Computed values

| compound | symmetry | case | method | ⁶⁹Ga nuclear quadrupole coupling eQV_zz/h [MHz] | local spin population from Voronoi analysis [electrons] |
|---|---|---|---|---|---|
| wurtzite GaN | P63mc | Mn on Ga's site next to Sn on Ga's site, charge 0, spin 5/2, about C1 symmetry, nucleus: Ga with 4 N at 1.91 to 1.96 Å, 3.19 Å from the atom with the most spin | PBEsol on HSE06 geometries | -8.57 | 0.011 |